Simulation summary

| Compound | Space group | Case | Method | Result |
|---|---|---|---|---|
| In3GaV4O16 | C2 | - | GGA-PBEsol | average electron effective mass 2.24 m_e |
| SnGe5SeTe5 | Pm | substitutional bismuth on the tin site, 1/4 substitution | r²SCAN | a 7.826 Å; b 4.203 Å; length of lattice vector c 10.37 Å; ⟨d⟩ from the doped site to its 6 NNs 3.170 Å; relative change in volume per atom 0.114 % |